Calculated properties

Q: What does revPBE give for GeSi3O8 in P2/m?
A: The electron effective mass is 0.43 electron masses.

Task: estimate the PBEsol result for ordered Ga0.5Al0.5N in P3m1 (+1.6% (0001) biaxial strain, out-of-plane dimension fixed).
Answer: electron effective mass 0.23 electron masses

Task: estimate the PBE result for TiBe2GeO6 in R3 (remark: doubtful).
Answer: electron effective mass 4.81 electron masses

Q: What does PBE give for SnGeSiS6 in Cc (at 3 GPa)?
A: The electron effective mass is 0.48 electron masses.

Task: estimate the AM05 result for GaAlBaO3Cl2 in P-62c.
Answer: electron effective mass 0.36 electron masses

Q: What does SCAN give for ZrPbO3 in Pm-3m (lattice parameters set to PbTiO3 values)?
A: The electron effective mass is 0.26 electron masses.

Task: estimate the r2SCAN result for TiSnBa2O6 in Amm2.
Answer: electron effective mass 0.45 electron masses

Task: estimate the PW91 result for Au2BiAsO8 in C2 (+2% uniaxial strain along [100]).
Answer: electron effective mass 1.46 electron masses

Task: estimate the r2SCAN result for In2BeP2S in P-6m2.
Answer: electron effective mass 0.38 electron masses

Task: estimate the r2SCAN+D3(BJ) result for Bi2Zn3S2Cl8 in C2/m.
Answer: electron effective mass 0.78 electron masses

Task: estimate the PBEsol result for cubic AlLaO3 in Pm-3m ((001) in-plane biaxial strain of +0.8%).
Answer: electron effective mass 0.52 electron masses

Task: estimate the PBEsol result for ordered Zr0.25Hf0.75O2 in Cmmm.
Answer: electron effective mass 0.84 electron masses